Simulation summary

Formula & Symmetry & Case & Theory & Density of states N(E) averaged over approximately E$_F$ ± 0.2 eV [states/eV per atom] & Average electron speed at the Fermi level [10⁵ m/s] \\
\hline
SrSi$_2$ & P6/mmm, No. 191 & keeping the SrGa$_2$ lattice & RPBE & 0.600 & 6.314 \\